Simulation summary

According to PET-OMat-S (machine-learned potential), HCoSe2 (Cmcm, No. 63) has an E$_{form}$ of -0.12 eV/atom.
At the PET-OMAD-S (machine-learned potential) level, Sn8STe7 (Pmmm) shows an E$_{form}$ of -0.30 eV/atom.